Computed values

Crystal & Case & Functional & Remark & Result \\
\hline
m-hafnium oxide & defect pair of oxygen-site sulfur and hafnium-site tin, in its lowest form at each charge & HSE & not checked against measurements & minimum principal component of the elastic dipole tensor, charge state +2, Fermi level at the valence band maximum (positive for expansion) 4.2 eV; elastic dipole P$_{mid}$ (intermediate eigenvalue, positive for outward expansion of the crystal), charge +2, E$_F$ = VBM 11.2 eV; largest principal value of the elastic dipole tensor in charge state +2 with the Fermi level at the VBM (positive for lattice expansion) 17.5 eV \\
α-cristobalite SiO$_2$(101) slab with single (Q3) silanols at a coverage of 4.9 nm⁻² & Sn atom (in C8H21N2Sn; bonded to 2 N and C, and to O of the surface) of the adsorbed product of the step O-H* + Sn(tBu)(NMe2)3 → O-Sn(tBu)(NMe2)2* + HNMe2, coverage 0.61 per nm² & r²SCAN+rVV10 & the product may have lower forms & min. Sn-N bond distance 2.06 Å; longest Sn–N bond length 2.07 Å; internuclear distance of the tin-carbon bond 2.20 Å; Sn(adsorbate)-O(surface) bond distance 1.97 Å; height above the topmost non-hydrogen atom of the adsorbate-free surface 1.6 Å \\